Computed values

Crystal; Space group; Functional; Energy relative to the Cmc21 phase [meV/atom]
SnO; Pmn21; DFT (LDA); -44.53